Formula  Case  Method  Remark  Result
elementary step Pt(CH$_{3}$)F$_{5}$* + H* → PtF$_{5}$* + CH$_{4}$* on Pt(111)  -  rev-vdW-DF2  this method puts whole depositions too far uphill  ΔE of reaction with adsorbates at infinite separation 0.20 eV
reaction Ru(cymene)(chd)* + O* → Ru(cymene)* + cyclo[CH(O)CH2CH2CHCHCH]* on Ru(10-11)  chd: 1,3-cyclohexadiene, cymene: p-cymene  r2SCAN+rVV10//rev-vdW-DF2  this method puts whole depositions too far uphill  ΔE of reaction with adsorbates at infinite separation -2.48 eV
OH-terminated α-cristobalite SiO$_{2}$(101) with 4.9 OH nm⁻² as single silanols  reaction O-AlMe(OiPr)* + N2H4 → O-Al(OiPr)(NHNH2)* + CH4 (co-reactant's ligand exchange; following O-H* + AlMe2(OiPr) → O-AlMe(OiPr)* + CH4; the grafted Al is bonded to one O and one OH of the surface), calculated in a cell of 1.63 square nanometers  r2SCAN+rVV10  not checked against measurements  reaction energy from separated reactants to separated products -0.70 eV; overall reaction energy at the most favourable site found (isolated reactants → isolated products) -1.20 eV; pre-desorption reaction energy E$_{rxn}$ (vs. separated reactants) -0.86 eV; desorption energy of the gas-phase product 0.16 eV
F/Si$_{0.5}$Ge$_{0.5}$(100)-(2×1) at a coverage of one F on each dimer atom  etch step (*GeF)(*Si)2SiF + H(g) → (*Si)2SiHF + *GeF• (H• breaking the Si-Ge dimer bond, from the Si side), at a site with one Si that starts bonded to F at 1.60, Si at 2.35, Si at 2.36 and Ge at 2.47 Å, whose 2.47 Å bond breaks, 1.22 nm² cell  r2SCAN+rVV10  not checked against measurements; one random arrangement of the alloy  ΔE (separated reactants → product) -1.92 eV
surface reaction hfac(ads) + H$_{2}$O(ads) → Hhfac(ads) + OH(ads) on Rh(100)  Hhfac: hexafluoroacetylacetone (enol), hfac: hexafluoroacetylacetonate  r2SCAN+rVV10//rev-vdW-DF2  not checked against measurements  ΔE of reaction with adsorbates at infinite separation -0.38 eV
AlH(CH$_{3}$)$_{2}$(ads) → AlH(CH$_{3}$)(ads) + CH$_{3}$(ads) on RuAl(100) (Al termination, Al precoverage 14.9 nm⁻²)  1.07 nm² of surface per periodic cell  RPBE//rev-vdW-DF2  this method puts whole depositions too far uphill; the layer is metastable  ΔE of reaction with adsorbates at infinite separation 0.05 eV
dissociation of adsorbed SiF$_{3}$I into adsorbed SiF$_{3}$ and I on the Co/Si-terminated CoSi$_{2}$(110) surface  -  r2SCAN+rVV10//rev-vdW-DF2  not checked against measurements  ΔE of reaction with adsorbates at infinite separation -1.42 eV
the reaction Ni(acac)* + H* → Ni* + Hacac* on Al-terminated Ni2Al3(10-11)  Hacac: acetylacetone (enol), acac: acetylacetonate  rev-vdW-DF2  this method puts whole depositions too far uphill  ΔE of reaction with adsorbates at infinite separation 0.77 eV